DFT results

Calculations on monoclinic Pb₅Sn₂S₅Se₂ (space group Cm, no. 8) with DFT (LDA) yield a calculated energy gap between occupied and unoccupied states of 0.038 eV. With SG4, we obtain for a (010) slab of orthorhombic Pd₃Ge (space group Pnma, no. 62) (film 7.8 angstroms in thickness) a density of electronic states g(E) within roughly 0.2 eV on either side of the Fermi level of 0.499 states/eV per atom. Calculations on cubic MgBe₇C₄ (space group P-43m, no. 215) with SG4 yield a ne − no of 0.000. Calculations on a (100) slab of tetragonal SrNiGeN (space group P4/nmm, no. 129) (film 7.5 angstroms in thickness) with DFT-PBEsol yield a workfunction of 3.07 eV. Calculations on tetragonal Co₉B₂Ge₄ (space group I-42m, no. 121) with PBEsol+DMFT yield a maximum PM-phase persistent d-shell moment of 0.283 μB and a largest equal-time local magnetic moment of any d shell of 1.427 μB. Calculations on La4B2O4N (space group Cm) with TPSS (remark: doubtful: it includes the strain energy of another functional's geometry) yield an enthalpy of formation of -2.24 eV atom⁻¹. Calculations on NiPtO3 (space group R-3) with SevenNet-l3i5 (machine-learned potential) (remark: not the ground state) yield an average volume per atom of 11.0 Å3/atom. With optB88-vdW, we obtain for the neutral point defect Cᵢ in cubic AuAl₇ (space group Fm-3m, no. 225) (calculated in a cell of 64 atoms) a density of electronic states g(E) within roughly 0.4 eV on either side of the Fermi level of 0.366 states/eV per atom. Calculations on the neutral point defect V_Ge (site 3 of 9) in monoclinic ordered Ge₀.₅₆₂₅Si₀.₄₃₇₅ (space group Cm, no. 8) (48-site supercell, μ_Si at the Si-rich limit) with DFT-r2SCAN yield a formation energy E_f of 3.41 eV. With DFT-HSE06, we obtain for the neutral point defect V_Cr in tetragonal CrBO₄ (space group I-4, no. 82) (calculated in a cell of 30 atoms) (remark: doubtful) a calculated maximum gap around the Fermi energy of 1.306 eV. Calculations on the neutral point defect Teᵢ in rhombohedral K₂SnTeO₆ (space group R3, no. 146) (calculated in a cell of 30 atoms) with DFT-HSE06 yield a max. displacement of host atoms of 0.822 Å. With DFT-PBEsol, we obtain for the point defect Ga_Zn (site 2 of 2) in tetragonal ordered Mg₀.₂Zn₀.₈Rh (space group P4/mmm, no. 123) (1/16 substitution) a substitutional energy of -1.12 eV. With DFT-HSE06, we obtain for Ni2Au3CuSn6 (space group P-31m) a density of electronic states g(E) within roughly 0.4 eV on either side of the Fermi level of 0.325 states/eV per atom. With DFT-r2SCAN, we obtain for tetragonal Cd₄HgSeTe₄ (space group I-4, no. 82) a bulk modulus B of 43 GPa. Calculations on a neutral O interstitial in BaNbAs (space group P4/nmm) (24-atom cell) with DFT-r2SCAN yield a max. displacement of host atoms of 0.388 Å. With rev-vdW-DF2, we obtain for a two-dimensional (2D) nanosheet of rhombohedral SiBiTe₃ (space group R-3, no. 148) (layer count 3) an IP of 5.19 eV. With DFT-HSE06, we obtain for a (010) slab of monoclinic VMoO₅ (space group Cm, no. 8) (film 3.7 angstroms in thickness) an IP of 7.33 eV. With DFT-PBEsol, we obtain for Li3ZnSc8Ni4 (space group I4/mmm) a density of electronic states g(E) within roughly 0.4 eV on either side of the Fermi level of 0.845 states/eV per atom and a LiSc₂Ni–ZnSc₂Ni mixing energy (P4/mmm endmembers as reference) of 2.973 meV per atom. With SevenNet-l3i5 (machine-learned potential), we obtain for rhombohedral BeCd₃S₂Te₂ (space group R3m, no. 160) an enthalpy of formation of -0.52 eV atom⁻¹. Calculations on a (110) slab of cubic MgRuCoSi (space group F-43m, no. 216) (film 12.3 angstroms in thickness) with DFT-HSE06 yield a calculated VBM–CBM gap of 0.00 eV. With DFT-HSE06, we obtain for Si substituting for Mg in NiAs-type MgTe (space group P63/mmc) (4.17% Si) a calculated maximum gap around the Fermi energy of 1.479 eV and a calculated energy gap between occupied and unoccupied states of 1.479 eV. In experiments on undoped MgTe (phase not stated), the band gap is 3.49 eV. With DFT-r2SCAN, we obtain for Fe2CoPt3 (space group P2/m) a density of electronic states g(E) within roughly 0.2 eV on either side of the Fermi level of 0.605 states/eV per atom, a spin polarization near the Fermi level of -57.30 % and a maximum local spin moment of 3.336 μB. With DFT-HSE06, we obtain for a (101) slab of tetragonal Nb₃Si₂ (space group P4/mbm, no. 127) (film 7.7 angstroms in thickness) a density of electronic states g(E) within roughly 0.2 eV on either side of the Fermi level of 0.428 states/eV per atom. With DFT-r2SCAN, we obtain for cubic Ba₄Sr₄Cu₃AgSb₄ (space group P-43m, no. 215) a directionally averaged hole effective mass (harmonic mean) of 0.136 m_0, a median energy of optical excitations of 1.005 eV and a BaSrAgSb–BaSrCuSb mixing energy (F-43m endmembers as reference) of 0.433 meV per atom.